DFT results

Calculations on SrSnP (P4/nmm, tetragonal) with r²SCAN yield a ρ_calc of 4.58 g/cm^3, a formation energy with respect to competing phases of -27 meV/atom, a cohesive energy of 3.69 eV per atom and an electronic density of states at the Fermi level N(E_F) of 0.28 per eV per atom.
Calculations on TiTcCo2 (Fm-3m, cubic) with PBE yield a ρ_calc of 8.29 g/cm^3, a formation energy with respect to competing phases of 164 meV/atom, a cohesive energy of 5.67 eV per atom and an electronic density of states at the Fermi level N(E_F) of 0.60 per eV per atom.
Calculations on Cs2MnO3 (P2_1/m, monoclinic) with r²SCAN+U yield a ρ_calc of 4.36 g/cm^3.
With r²SCAN+rVV10, we obtain for Mg7Bi4Te (R-3m, rhombohedral) a ρ_calc of 5.73 g/cm^3 and a cohesive energy of 2.52 eV per atom.
With r²SCAN+U, we obtain for MnF (I4/mmm, tetragonal) a ρ_calc of 3.48 g/cm^3 and a formation energy with respect to competing phases of 366 meV/atom.
Calculations on Ti3TaNb4 (Im-3m, cubic) with PBE yield a ρ_calc of 8.17 g/cm^3, a formation energy with respect to competing phases of 57 meV/atom, a cohesive energy of 6.43 eV per atom and an electronic density of states at the Fermi level N(E_F) of 1.93 per eV per atom.
Calculations on BC3 (R-3m, rhombohedral) with r²SCAN+rVV10 yield a ρ_calc of 1.93 g/cm^3, a formation energy with respect to competing phases of 236 meV/atom and a cohesive energy of 7.16 eV per atom.
Calculations on Lu2Mg2Co15 (P-3m1, trigonal) with r²SCAN yield a ρ_calc of 8.48 g/cm^3, a formation energy with respect to competing phases of 93 meV/atom, a cohesive energy of 4.36 eV per atom and an electronic density of states at the Fermi level N(E_F) of 0.81 per eV per atom.
With r²SCAN+U, we obtain for perovskite FeTiO3 (Pnma) a ρ_calc of 4.99 g/cm^3. Measurements on FeTiO3 (ilmenite, R-3) find a density of 4.79 g/cm³.
With r²SCAN, we obtain for Ba2AlSbO6 (Fm-3m, cubic) a ρ_calc of 6.81 g/cm^3 and a cohesive energy of 5.43 eV per atom.
With r²SCAN, we obtain for UMo4Ir15 (R-3m, rhombohedral) a ρ_calc of 19.69 g/cm^3, a formation energy with respect to competing phases of 36 meV/atom, a cohesive energy of 7.13 eV per atom and an electronic density of states at the Fermi level N(E_F) of 0.70 per eV per atom.
With r²SCAN+rVV10, we obtain for Cs2ScBr5 (P4/mmm) a ρ_calc of 3.79 g/cm^3, a formation energy with respect to competing phases of 35 meV/atom and a cohesive energy of 3.69 eV per atom.
Calculations on AuTeCl (P-3) with r²SCAN+D4 yield a ρ_calc of 6.75 g/cm^3 and a formation energy with respect to competing phases of 43 meV/atom.
With r²SCAN, we obtain for TaCoGe (Pnma, orthorhombic) a ρ_calc of 12.56 g/cm^3, a cohesive energy of 5.88 eV per atom and an electronic density of states at the Fermi level N(E_F) of 0.22 per eV per atom.
Calculations on ScCrF5 (C2/c, monoclinic) with r²SCAN+U yield a ρ_calc of 3.36 g/cm^3 and a formation energy with respect to competing phases of 31 meV/atom.
Calculations on Sr(HSO4)2·H2O (C2, monoclinic) with r²SCAN+rVV10 yield a ρ_calc of 2.67 g/cm^3, a formation energy with respect to competing phases of 33 meV/atom and a cohesive energy of 4.35 eV per atom.